DFT results

*CHCHCCHCHCHCC → *CHCHCCCHCHCC + *H over Rh(100) was studied in r2SCAN+rVV10//rev-vdW-DF2 (remark: the same calculation in rev-vdW-DF2 missed its lab check; a much lower path may exist), where its forward activation barrier from the adsorbed reactant equals 1.25 eV.
the reaction Co(acac)2* → Co(CH3C(O)CHC(CH2)O)(acac)* + H* on Co/Si-terminated CoSi(100) precovered with 3.8 I per nm² (1.56 nm² cell, acac: acetylacetonate) was studied in RPBE//rev-vdW-DF2 (remark: a pose with a barely broken bond is lower; an adsorbed state may be short-lived; the barrier may be too high, as the path starts above the reactants' lowest state; the search may have missed a lower arrangement of the layer; the reactant is unbound in this method, so this means little), where its forward activation barrier from the adsorbed reactant equals 2.15 eV.
the reaction CHCN* → CH* + CN* on Co/Si-terminated CoSi2(110) was studied in r2SCAN+rVV10//rev-vdW-DF2 (remark: the same calculation in rev-vdW-DF2 missed its lab check; the barrier may be too low, as DFT didn't follow the whole path), where its forward activation barrier from the adsorbed reactant equals 1.36 eV.
Within optB88-vdW//rev-vdW-DF2, the reaction Ru(C6H6)(chd)* → Ru(cyclo[CCHCHCHCHCH])(chd)* + H* on Al-terminated RuAl(100) precovered with 1.9 CH3CH(CH2)CH3 per nm² (1.61 nm² cell, chd: 1,3-cyclohexadiene) (remark: the same calculation in rev-vdW-DF2 missed its lab check on clean surfaces' barriers; the barrier may be too low, as DFT didn't follow the whole path) is found to have a forward activation barrier from the adsorbed reactant of 0.50 eV.
Within RPBE//rev-vdW-DF2, the reaction (Cp)* → cyclo[CCHCHCHCH]* + H* on Si-terminated NiSi2(111) precovered with 7.8 O per nm² (lateral cell area: 1.15 nm²) (remark: the surface itself rearranges; the layer rearranges into a lower form than its reference; the layer has a lower arrangement that the search missed; counts from the reactant's rearranged layer; the search may have missed a lower arrangement of the layer; may include a further rebuilding of the surface) is found to have a forward activation barrier from the adsorbed reactant of 1.59 eV.
the splitting of surface-bound SiH$_{3}$Cl into surface-bound SiH$_{3}$ and one chlorine adatom on the Si termination of C54-TiSi$_{2}$(111) precovered with N(CH$_{3}$)$_{2}$ at an areal density of 3.7 nm⁻² (lateral cell area: 1.36 nm²) was studied in rev-vdW-DF2 (remark: this method missed its lab check on clean surfaces' barriers; an adsorbed state may be short-lived; it may split as it lands; the layer rearranges into a higher form than its reference, and a lower one may exist), where its forward activation barrier from the adsorbed reactant equals 0.76 eV.
Within RPBE//rev-vdW-DF2, the elementary step Ru(dmbd)(CO)$_{3}$* → Ru(CH$_{3}$C(CH)C(CH$_{2}$)CH$_{3}$)(CO)$_{3}$* + H* on CO-precovered Ru(10$\bar{1}$5) (5.9 CO/nm²) (1.69 nm² cell, dmbd: 2,3-dimethylbutadiene) is found to have a forward activation barrier from the adsorbed reactant of 0.71 eV.
*CH$_{2}$C(O)CHC(O)O → *CH$_{2}$C(O)CHCO + *O over Pt(111) was studied in r2SCAN+rVV10//rev-vdW-DF2 (remark: the same calculation in rev-vdW-DF2 missed its lab check), where its forward activation barrier from the adsorbed reactant equals 1.21 eV.